Calculated properties

hexagonal Cu$_{3}$Sn [P6$_{3}$/mmc, no. 194] / RPBE (remark: not checked against measurements) / a-axis ρ₀λ figure of merit in the constant-mean-free-path approximation 10.6 ×10⁻¹⁶ Ω m² / c-axis ρ₀λ figure of merit in the constant-mean-free-path approximation 10.3 ×10⁻¹⁶ Ω m² / directionally averaged resistivity–mean free path product, constant-λ approximation 10.5 ×10⁻¹⁶ Ω m²
Li2CuSn2 [I41/amd], r2SCAN structure / LAK / a-axis ρ₀λ figure of merit in the constant-mean-free-path approximation 15.6 ×10⁻¹⁶ Ω m² / c-axis ρ₀λ figure of merit in the constant-mean-free-path approximation 19.4 ×10⁻¹⁶ Ω m² / constant-mean-free-path ρλ (harmonic mean over the three principal axes) 16.7 ×10⁻¹⁶ Ω m²
hexagonal CuSn$_{3}$Zr$_{5}$ [P6$_{3}$/mcm, no. 193], r2SCAN-relaxed structure / r2SCAN / a-axis ρ₀λ figure of merit in the constant-mean-free-path approximation 35.6 ×10⁻¹⁶ Ω m² / c-axis ρ₀λ figure of merit in the constant-mean-free-path approximation 11.0 ×10⁻¹⁶ Ω m² / constant-mean-free-path ρλ (harmonic mean over the three principal axes) 20.4 ×10⁻¹⁶ Ω m²
Ni3In2S2 [R-3m], r2SCAN structure / LAK / a-axis ρ₀λ figure of merit in the constant-mean-free-path approximation 16.0 ×10⁻¹⁶ Ω m² / c-axis ρ₀λ figure of merit in the constant-mean-free-path approximation 37.6 ×10⁻¹⁶ Ω m² / constant-mean-free-path ρλ (harmonic mean over the three principal axes) 19.8 ×10⁻¹⁶ Ω m²
LiRhIn2 [Fm-3m] / HSE06 (remark: not checked against measurements) / ρ₀ × λ, isotropic constant electron mean free path 9.44 ×10⁻¹⁶ Ω m²
tetragonal LuSn$_{2}$Zn [P4/nmm, no. 129], r2SCAN-relaxed structure / r2SCAN / a-axis ρ₀λ figure of merit in the constant-mean-free-path approximation 12.4 ×10⁻¹⁶ Ω m² / c-axis ρ₀λ figure of merit in the constant-mean-free-path approximation 20.1 ×10⁻¹⁶ Ω m² / constant-mean-free-path ρλ (harmonic mean over the three principal axes) 14.2 ×10⁻¹⁶ Ω m²
SrGaGe [P63/mmc], r2SCAN structure / HSE06 / a-axis ρ₀λ figure of merit in the constant-mean-free-path approximation 39.9 ×10⁻¹⁶ Ω m² / c-axis ρ₀λ figure of merit in the constant-mean-free-path approximation 20.5 ×10⁻¹⁶ Ω m² / constant-mean-free-path ρλ (harmonic mean over the three principal axes) 30.3 ×10⁻¹⁶ Ω m²
hexagonal Pb$_{3}$Zr$_{5}$ [P6$_{3}$/mcm, no. 193], r2SCAN-relaxed structure / r2SCAN + spin-orbit coupling / a-axis ρ₀λ figure of merit in the constant-mean-free-path approximation 37.6 ×10⁻¹⁶ Ω m² / c-axis ρ₀λ figure of merit in the constant-mean-free-path approximation 19.6 ×10⁻¹⁶ Ω m² / constant-mean-free-path ρλ (harmonic mean over the three principal axes) 28.8 ×10⁻¹⁶ Ω m²